Task: estimate the r2SCAN result for CuCl (space group P3121).
Answer: density 3.87 g/cm³, energy above competing phases 115 meV/atom and cohesive energy 3.09 eV/atom
Experimentally, CuCl (F-43m) has a cohesive energy of 596 kJ/mol (heats of formation). Experimentally, CuCl (nantokite, F-43m) has a density of 4.138 g/cm³ (calculated from X-ray cell).

Task: estimate the DD-RSH-CAM result for BeF2 (space group I-43m).
Answer: calculated excess of the least direct gap over the band gap by DD-RSH-CAM 0.06 eV